r2SCAN run on SiBPO6 (C2) finished: density = 2.63 g cm⁻³, energy relative to competing phases = 35 meV/atom, cohesive energy = 6.10 eV atom⁻¹